DFT results

crystal	space group	system	theory	remark	result
(11-20) CaZnSi surface	P6_3/mmc	4.2 Å film	r2SCAN	-	average nearest-neighbor distance ⟨dNN⟩ 2.545 Å; extent of the slab's atomic coordinates along the surface normal 1.999 Å; minimum atomic pair distance r_min 2.336 Å
La3Al4Si6	P-3m1	neutral La vacancy (12-fold site), 52-atom cell, from the pure elements	r2SCAN+SOC	doubtful: it includes the strain energy of another functional's geometry	energy of formation 4.0 eV
Sc5GaN6	C2/m	(010) surface, 9.4 Å film	PBEsol	-	electron affinity 2.8 eV
CsTlF2	C2/m	-	HSE06	-	calculated band-gap energy 4.8 eV